| Formula | Symmetry | Functional | Remark | Result | observed |
|---|---|---|---|---|---|
| Li4BO2I3 | C2 | DFT (PBE) | - | heat of formation -1.66 eV per atom | - |
| LuPt2B | P6222 | r2SCAN meta-GGA | - | calculated band-gap energy 0.00 eV | - |
| Ag4Zr3O8 | R-3m | DFT (PBE) | - | magnetic moment per atom 0.00 Bohr magnetons per atom | - |
| fluorite-type AuIn2 | - | r2SCAN meta-GGA | - | theoretical density 9.99 g/cc; atomization energy per atom 3.05 eV per atom; density of states at the Fermi level 0.33 per eV per atom | density = 10.3 g/cm³ |
| EuTh2MgP4 | R-3m | r2SCAN meta-GGA | the magnetic order is undecided | magnetic moment per atom 0.00 Bohr magnetons per atom | - |
| Mn2Pd3As | P-3m1 | r2SCAN meta-GGA | - | magnetic moment per atom 0.00 Bohr magnetons per atom | - |
| EuGa | Pm-3m | DFT (PBE) | - | magnetic moment per atom 0.00 Bohr magnetons per atom | - |
| RhO | P42/mmc | r2SCAN meta-GGA | the magnetic order is undecided | magnetic moment per atom 0.08 Bohr magnetons per atom | - |
| ReNiAl2 | I4/mmm | r2SCAN meta-GGA | - | G-modulus 102 GPa; elastic modulus 261 GPa | - |
| SrAg3Al2 | P6/mmm | r2SCAN meta-GGA | - | magnetic moment per atom 0.00 Bohr magnetons per atom | - |
| SmSI | Pmmn | DFT (PBE) | - | theoretical density 4.18 g/cc | SmSI (rhombohedral, R-3m): density = 5.25 g/cm³ (direct density measurement) |
| Rb2Li2SnO4 | C2/m | HSE06 hybrid DFT | - | calculated lowest direct bandgap 4.61 eV; theoretical density 4.98 g/cc | - |
| Ho2NiPt6 | R-3m | r2SCAN meta-GGA | - | heat of formation -0.93 eV per atom | - |
| SrTiF6 | R-3m | DFT (PBEsol) | - | heat of formation -3.63 eV per atom | - |
| RbLuV2O7 | R3 | r2SCAN meta-GGA | - | calculated lowest direct bandgap 3.53 eV | - |
| NaCuTiSe3 | Cmcm | HSE06 hybrid DFT | - | volume per atom 20.7 Å^3/atom | - |
| RbGd2F7 | Aem2 | DFT (PBE) | - | calculated band-gap energy 4.03 eV | - |
| KAlH4 | P4/nbm | HSE06 hybrid DFT | - | calculated lowest direct bandgap 6.04 eV; theoretical density 1.23 g/cc; formation energy with respect to competing phases 20 meV/atom | KAlH4 (Pnma): density = 1.24 g/cm³ |
| KNi2P | P63/mmc | r2SCAN meta-GGA | - | volume per atom 18.8 Å^3/atom | - |
| Hf(SO3)2 | P21/c | r2SCAN meta-GGA | - | theoretical density 4.27 g/cc; formation energy with respect to competing phases 61 meV/atom; atomization energy per atom 5.29 eV per atom | - |
| CsMnH3 | R-3m | r2SCAN+rVV10 | - | volume per atom 16.8 Å^3/atom | - |
| Cs2PtBr2Cl4 | I4/mmm | DFT (PBE) | - | calculated lowest direct bandgap 1.70 eV | - |
| MgMoO3(SeO3) | P213 | HSE06 hybrid DFT | - | calculated lowest direct bandgap 4.98 eV; theoretical density 3.51 g/cc | - |
| alpha-ScO(OH) | Pnma | r2SCAN+rVV10 | - | volume per atom 9.8 Å^3/atom | - |